## LaY2H6 [P-62m, #189]
r²SCAN results
total magnetic moment per atom: 0.00 μ_B/atom

## Bi2IrO6 [R3, #146]
r²SCAN results
formation energy from the elements: -0.99 eV per atom

## Co2NbMoS6 [C2/m]
r²SCAN+rVV10 results
volume: 16.3 Å³/atom

## HoGaBr6 [C2/c, #15]
r²SCAN+rVV10 results
formation energy from the elements: -1.50 eV per atom

## ordered Sr0.6Ca0.4O [R-3m, #166]
r²SCAN results
formation energy from the elements: -3.05 eV per atom

## Pd3Au5 [P-6m2, #187]
r²SCAN results
total magnetic moment per atom: 0.00 μ_B/atom

## HfMoRu [Cmmm, #65]
r²SCAN results
total magnetic moment per atom: 0.00 μ_B/atom

## Sr5Ni2Pd11 [P-6m2, #187]
r²SCAN results
remark: the magnetic order is undecided
highest magnetic moment on any atom: 0.84 μB
net magnetization: 0.07 T
magnitude of the spin polarization at the Fermi level: 52 %
ferromagnetic stabilization energy relative to the lowest competing magnetic order: 0.0 meV per magnetic atom

## W3O8 [P2/c, #13]
r²SCAN+U results
highest magnetic moment on any atom: 0.89 μB
net magnetization: 0.00 T
ferromagnetic stabilization energy relative to the lowest competing magnetic order: -12.7 meV per magnetic atom

## LaHf4Mo2 [C2/m, #12], no spin
r²SCAN results
formation energy from the elements: -0.01 eV per atom

## Y2Co2Se5 [P-4m2, #115]
r²SCAN+rVV10 results
highest magnetic moment on any atom: 2.26 μB
net magnetization: 0.00 T
magnitude of the spin polarization at the Fermi level: 0.00 %
ferromagnetic stabilization energy relative to the lowest competing magnetic order: -193 meV per magnetic atom

## Sc4O5 [I4/m, #87]
r²SCAN results
total magnetic moment per atom: 0.00 μ_B/atom